formula	symmetry	system	theory	remark	result	measured
c-BN	-	nearest-neighbor H$_{\mathrm{i}}$–H$_{\mathrm{i}}$ pair	HSE06	shallow levels aren't counted	most positive stable charge state 2 e; lowest stable charge state 0 e	-
low quartz (O$_{2}$Si)	-	Na$_{\mathrm{i}}$	HSE06	the host may rearrange around Na_i(-1)	charge-state transition level (+/−) referenced to the VBM 6.78 eV; charge-state transition level (+/−) under the CBM 1.00 eV	-
orthorhombic Ba$_{3}$I$_{2}$Si(010) surface	Fddd, No. 70	terminated by Ba over BaSiI$_{2}$, from the bulk band edges	r2SCAN+rVV10	-	ionization energy 2.56 eV	-
sapphire (Al$_{2}$O$_{3}$)	-	nearest-neighbor C$_{\mathrm{O}}$–C$_{\mathrm{O}}$ pair	r²SCAN	C_O–C_O(+8) may not be converged; C_O–C_O(+6) may not be converged; the host may rearrange around C_O–C_O(+8); a level of C_O–C_O may be missing	charge-state transition level (8+/6+) referenced to the VBM -0.70 eV	-
YOF	Pnma	(101) surface, ending in F over F	r²SCAN	-	surface energy σ 0.93 J m-2	-
zinc blende InP	F$\bar{4}$3m, No. 216	nearest-neighbor C$_{\mathrm{P}}$–Cd$_{\mathrm{In}}$ pair	HSE06	C_P–Cd_In(+2) can rearrange into a lower defect; the host may rearrange around C_P–Cd_In(+2); C_P–Cd_In can rearrange into a lower defect	total magnetization for charge state q = +2 0 Bohr magnetons	-
Ga$_{0.867}$B$_{0.133}$N	P6$_{3}$mc, No. 186	random solid solution	HSE06	-	calculated bandgap 3.22 eV	-
Ti3NiAl2N	Fd-3m	neutral Ni vacancy, Ni-rich	r²SCAN	-	unrelaxed formation energy E$_{f}$ 3.39 eV; ΔM$_{tot}$ 0.0 Bohr magnetons	-
Bi2SnTe4	R-3m	(0001) surface, ending in Te over Bi, from the bulk band edges	r2SCAN+rVV10	-	ionization energy 5.03 eV	-
triclinic Cu$_{3}$Mo$_{2}$O$_{9}$(010) surface	P$\bar{1}$, No. 2	terminated by O over O and Mo, from the bulk band edges	r²SCAN	-	ionization energy 7.95 eV	-
cubic B$_{6}$Co$_{21}$Mn$_{2}$(100) surface	Fm$\bar{3}$m, No. 225	terminated by B over 4 Co	r²SCAN	-	vacuum work function 4.57 eV	-
trigonal CoLaO$_{6}$Se(10$\bar{1}$0) surface	P312, No. 149	terminated by Co over 2 O, from the bulk band edges	r2SCAN+U	-	EA 3.83 eV	-
Ba2RhN2	I4/mmm	(110) surface, ending in Ba2RhN2 over Ba2RhN2	r²SCAN	-	local magnetic moment of the topmost Rh atoms 0.25 Bohr magnetons	-
cubic Bi$_{3}$Ga$_{5}$O$_{12}$	Ia$\bar{3}$d, No. 230	H$_{\mathrm{i}}$	r2SCAN with HSE06 band edges	-	charge-state transition level (+/−) referenced to the VBM 3.15 eV; charge-state transition level (+/−) under the CBM 1.26 eV	-
triclinic F$_{12}$Sb$_{2}$Zn(011) surface	P$\bar{1}$, No. 2	terminated by F over F and F, from the bulk band edges	r2SCAN+rVV10	-	ionization energy 11.29 eV	-
rhombohedral B$_{6}$BrK$_{3}$O$_{10}$	R3m, No. 160	Ba$_{\mathrm{K}}$, in the growth regime where the defect forms most readily	r2SCAN with HSE06 band edges	-	formation energy with the Fermi level at midgap -0.01 eV	-
monoclinic C$_{2}$OZr$_{3}$	C2/m, No. 12	-	r²SCAN	-	heat of formation -1.69 eV per atom	-
sinoite (N$_{2}$OSi$_{2}$)	-	C$_{\mathrm{N}}$	HSE06	-	full width at half maximum of the emission band at 300 K for electron capture at charge 0 0.77 eV	-
CaAgP	P-62m	C on P's site, site 1a at 0 0 0	HSE06	-	acceptor ionization energy (0/−) 0.02 eV; charge-state transition level (0/−) under the CBM 0.13 eV	-
stannite Cu$_{2}$GeS$_{4}$Zn(001) surface	-	terminated by a half-occupied layer of Cu over 2 S, from the bulk band edges	HSE06	-	EA 3.66 eV	-
Heusler HoPd2Sn	-	(110) surface plane, terminated by HoPd2Sn over HoPd2Sn	r²SCAN	-	outward relaxation of surface Ho atoms relative to the slab center 0.17 Å; outward relaxation of surface Pd atoms relative to the slab center -0.14 Å; outward relaxation of surface Sn atoms relative to the slab center 0.02 Å	-
orthorhombic AsBBa$_{3}$S$_{7}$(102) surface	Pnma, No. 62	terminated by 2 S over Ba$_{2}$S$_{2}$, from the bulk band edges	HSE06	-	EA 2.95 eV	-
orthorhombic C$_{2}$TcU(100) surface	Pnma, No. 62	terminated by UTc over C	r²SCAN	-	local magnetic moment of the topmost U atoms 1.80 Bohr magnetons	-
rhombohedral ClF$_{6}$Na$_{3}$Sn$_{2}$	R$\bar{3}$c, No. 167	Mg$_{\mathrm{Na}}$, Wyckoff position 6b at (0, 0, 0)	DD-RSH-CAM	-	charge-state transition level (+/−) referenced to the VBM 4.85 eV; charge-state transition level (+/−) under the CBM 0.99 eV	-
tetragonal GeO$_{2}$	-	nearest-neighbor V$_{\mathrm{Ge}}$–V$_{\mathrm{O}}$ pair	HSE06	v_Ge–v_O can rearrange into a lower defect	total magnetization for charge state q = -1 1 Bohr magnetons; total magnetization for charge state q = -2 0 Bohr magnetons	-
monoclinic BiO$_{3}$Y$_{3}$	C2/m, No. 12	O$_{\mathrm{Bi}}$, in the growth regime where the defect forms most readily	r2SCAN with HSE06 band edges	-	defect formation energy ΔH$_{D}$,q (q = +1, E$_{F}$ = E$_{V}$) 0.96 eV; defect formation energy ΔH$_{D}$,q (q = 0, E$_{F}$ = E$_{V}$) 1.11 eV; defect formation energy ΔH$_{D}$,q (q = -1, E$_{F}$ = E$_{V}$) 1.51 eV	-
Al6C3N2	R-3m	Si on N's site, in the growth that favours it most	r2SCAN with HSE06 band edges	-	defect formation energy ΔH$_{D}$,q (q = 0, E$_{F}$ = E$_{V}$) 3.28 eV; defect formation energy ΔH$_{D}$,q (q = -1, E$_{F}$ = E$_{V}$) 3.44 eV	-
GeAsS	Pnna	Cl on S's site	HSE06	further charges may be stable	charge-state transition level (+/−) referenced to the VBM 1.74 eV; charge-state transition level (+/−) under the CBM 0.85 eV	-
Y2Fe17C3	R-3m	-	r²SCAN	-	cell volume per atom 12.5 Å^3/atom	-
tetragonal As$_{4}$Mg	P4$_{1}$2$_{1}$2, No. 92	Sn$_{\mathrm{As}}$, Wyckoff position 8b at (0.07, 0.68, 0.8)	r2SCAN with HSE06 band edges	-	unpaired-electron count n$_{unp}$ at a net charge of 0 1; unpaired-electron count n$_{unp}$ at a net charge of -1 0.00	-
hexagonal Ga$_{2}$S$_{3}$	-	-	r²SCAN	-	hull distance 0.0 meV atom⁻¹; energy of cohesion 3.72 eV per atom; density ρ 3.56 g/cm3	Ga2S3 (Cc): cohesive energy 3.92 eV per atom (heats of formation); Ga2S3 (β): density 3.63 g/cm³ (300 K)
ZrO2	P42/nmc	Si on Zr's site	DD-RSH-CAM	-	charge-state transition level (4+/3+) referenced to the VBM 1.84 eV; charge-state transition level (4+/3+) under the CBM 4.82 eV; charge-state transition level (0/2−) referenced to the VBM 6.25 eV; charge-state transition level (0/2−) under the CBM 0.41 eV	-